First-principles data

| crystal | space group | case | theory | result |
|---|---|---|---|---|
| AlB5N6 | P3m1, trigonal | under 9 GPa | DFT-PBEsol | lowest optical phonon frequency at Γ (imaginary shown as negative) 151.0 cm^-1; orientationally averaged electronic relative permittivity εr,∞ 4.826; long-wavelength index of refraction (isotropic average) 2.197; extraordinary minus ordinary refractive index 0.051 |
| Sr4Pd8Bi3Sb | Fmm2, orthorhombic | -1.5% biaxial strain parallel to (010) | DFT-r2SCAN | calculated band gap 0.00 eV |